Calculated properties

r²SCAN run on YCu2Ge2 (103) (space group No. 139), Cu termination above Ge finished: work function = 4.13 eV
r²SCAN run on RuGa3 (space group P42/mnm), (001) surface, ending in Ga over Ga finished: work function = 3.90 eV
r²SCAN run on YAgSb2 (100) (space group No. 129), YAgSb2 termination above YAgSb2 finished: work function = 4.25 eV
r²SCAN run on Ca2Pt4P3 (101) (space group No. 119), a half layer of Ca termination above Pt, Ca and P finished: work function = 3.49 eV
r²SCAN run on Gd4MgRh (111) (space group No. 216), 3 Gd termination above Mg3Rh finished: work function = 3.40 eV
r²SCAN run on cubic Laves phase HfFe2 (110), HfFe termination above Fe finished: work function = 3.85 eV
r²SCAN run on six-layer hexagonal barium ruthenate (0001), a half layer of Ru termination above 3 O finished: work function = 4.02 eV
r²SCAN run on SrIr2Ge2 (101) (space group No. 139), a half layer of Sr termination above Ir finished: work function = 2.78 eV
r²SCAN run on Sc2MgSi2 (space group P4/mbm), (100) surface, ending in Si over Sc finished: work function = 4.18 eV
r²SCAN run on InTaSe2 (10-11) (space group No. 187), Ta termination above Se finished: work function = 3.61 eV
r²SCAN run on NbAu (110) (space group No. 67), NbAu termination above NbAu finished: work function = 4.33 eV
r²SCAN run on EuAl3(BO3)4 (space group C2), (001) surface, ending in O over O and B finished: work function = 6.61 eV
r²SCAN run on Zr3In (100) (space group No. 221), ZrIn termination above 2 Zr finished: work function = 3.65 eV
r²SCAN+rVV10 run on HgAs2 (10-1) (space group No. 12), a half layer of Hg termination above As finished: work function = 4.61 eV
r²SCAN run on Y2Ni3RhGa4 (001) (space group No. 115), Ni termination above 2 Ga finished: work function = 4.20 eV
r²SCAN run on copper(I) hexafluoroantimonate (CuSbF6) (space group No. 225), (110) face, 2 F termination above CuSbF2 finished: work function = 5.93 eV
r²SCAN run on FeCoAl (10-10) (space group No. 156), a half layer of FeAl termination above FeCo finished: work function = 4.53 eV
r²SCAN run on BaPtGa2 (010) (space group No. 63), Ba termination above 2 Ga finished: work function = 1.70 eV
r²SCAN run on Ca3Al2Si2 (013) (space group No. 71), Ca termination above Al finished: work function = 2.64 eV
r²SCAN run on hexagonal HfRuP (11-21), 2 P termination above 2 Hf finished: work function = 3.92 eV
r²SCAN run on YNi2P2 (001) (space group No. 139), a half layer of Y termination above P finished: work function = 2.72 eV
r²SCAN run on AgIrSbO6 (space group P-31c), (10-10) surface, ending in half a plane of Ag2O4 over IrSb finished: work function = 6.49 eV
r²SCAN run on Sc3C (0001) (space group No. 166), Sc termination above C finished: work function = 4.00 eV
r²SCAN run on La3Ga5TaO14 (11-21) (space group No. 150), a half layer of O termination above O finished: work function = 4.13 eV